Crystal; Space group; Case; Theory; Remark; Result
In4ZnCdO8; F-43m; -0.75% uniaxial strain along [001]; PBEsol; doubtful; mh* (harmonic average over directions) 2.741 mₑ
wurtzite CuH; -; -; PBE; -; static relative permittivity 14.0
Sn6AgAu5; P-3m1; -; SevenNet-0 (machine-learned potential); without LO-TO splitting; highest phonon wavenumber at q = 0 (without LO–TO splitting) 105 cm-1
Ni12DyLuP7; P-6; -; PBE; -; heat of formation -0.78 eV atom⁻¹
In2B2SbAs2P; Pmm2; -; PBE; -; heat of formation 0.25 eV atom⁻¹
GaInAsSb; Pmm2; -; PBEsol; -; heat of formation -0.13 eV atom⁻¹
Hf7Nb2; P-6m2; -; PET-MAD-S 1.6 (machine-learned potential); -; minimum optical phonon frequency ω_min at the Γ point (imaginary modes negative) 54.00 cm-1
LiCNi3; Pm-3m; -; PBE; -; heat of formation -0.08 eV atom⁻¹
Li2SbNbO6; Amm2; -; PBEsol; -; calculated bandgap energy 1.47 eV
In3GaTe2Se2; F222; -; PBE; -; heat of formation -0.32 eV atom⁻¹
GaYN2; R-3m; -; PET-MAD-S 1.6 (machine-learned potential); -; minimum optical phonon frequency ω_min at the Γ point (imaginary modes negative) 95.54 cm-1
PtSnTe4; P-3m1; -; rVV10; -; average volume per atom 29.4 A^3/atom